Simulation summary

HSE06 run on BaSrZnWO6 (F-43m) (remark: doubtful: it includes the strain energy of another functional's geometry) finished: Sr2ZnWO6–Ba2ZnWO6 mixing energy (Fm-3m endmembers as reference) = 6.112 meV per atom